{"formula": "tetragonal CrCl2", "sg": "P4/mbm, no. 127", "xc": "r2SCAN", "E_form [eV/atom]": -1.34, "observed": "CrCl2 (orthorhombic, Pnnm): formation enthalpy -94.5 kcal/mol (298 K)"}
{"formula": "tetragonal Mo2Ba3O5N2", "sg": "I4/mmm, no. 139", "xc": "r2SCAN", "V/N [Å^3/atom]": 15.2}
{"formula": "tetragonal GaCuBr4", "sg": "P-42c, no. 112", "xc": "HSE06", "calculated energy band gap [eV]": 3.11}
{"formula": "trigonal Al2Au2U", "sg": "P-3m1, no. 164", "xc": "r2SCAN", "largest atomic magnetic moment [μ_B]": 2.50, "net magnetization [T]": 0.00, "magnitude of the spin polarization at the Fermi level [%]": 0.0, "energy change from FM to the most stable non-FM ordering [meV per magnetic atom]": -34}
{"formula": "monoclinic Li3Al2H12B", "sg": "C2, no. 5", "xc": "a fit to the RPA's screening (on r²SCAN's bands)", "range-separation parameter μ [Å⁻¹]": 1.13}
{"formula": "tetragonal HgBiOSF", "sg": "P4/nmm, no. 129", "xc": "optB86b-vdW", "V/N [Å^3/atom]": 17.6}
{"formula": "Ba2NiSbO6", "sg": "R-3m", "xc": "r2SCAN", "E_form [eV/atom]": -2.18}
{"formula": "Na5AgAs2", "sg": "R-3m", "xc": "r2SCAN", "calculated min. direct gap [eV]": 1.05}
{"formula": "monoclinic NbLuO4", "sg": "P2/c, no. 13", "xc": "r2SCAN", "mass per unit volume [g/cc]": 7.80, "decomposition energy ΔEd (compound minus competing phases) [meV atom⁻¹]": 5, "cohesive energy [eV/atom]": 7.11}
{"formula": "triclinic MoVCr2O8", "sg": "P1, no. 1", "xc": "r²SCAN+U", "E_form [eV/atom]": -2.21}
{"formula": "hexagonal Co11Lu3B4", "sg": "P6/mmm, no. 191", "xc": "r2SCAN", "remark": "the magnetic order is undecided", "largest atomic magnetic moment [μ_B]": 1.95, "net magnetization [T]": 0.60, "magnitude of the spin polarization at the Fermi level [%]": 55, "energy change from FM to the most stable non-FM ordering [meV per magnetic atom]": 2}
{"formula": "orthorhombic Ir2Si", "sg": "Pnma, no. 62", "xc": "r2SCAN", "incompressibility [GPa]": 303}